{"formula": "Na2HPO4", "sg": "P21", "xc": "HSE06", "calculated Eg [eV]": 6.76}
{"formula": "VCuO3", "sg": "R3c", "xc": "r2SCAN", "calculated Eg [eV]": 0.64}
{"formula": "TaCs2I7", "sg": "Fm-3m", "xc": "HSE06", "calculated Eg [eV]": 0.75}
{"formula": "TiLaLiO4", "sg": "I4mm", "xc": "HSE06", "calculated Eg [eV]": 4.14}